First-principles data

Calculations on BeCdSeTe (Pmm2) (+0.5% biaxial strain in the (100) plane) with HSE06 yield a longest center-to-vertex distance in the Te coordination polyhedron of 2.467 Å and an out-of-plane strain ε⊥ for the (100) orientation of -0.361 %.
Calculations on Cs2Se4TlV (I-42m) (at 1 gigapascals) with r²SCAN yield a softest optical mode frequency at q = 0 (negative if unstable) of 32.20 1/cm, a mean clamped-ion dielectric constant of 5.454 and a mean long-wavelength refractive index of 2.335.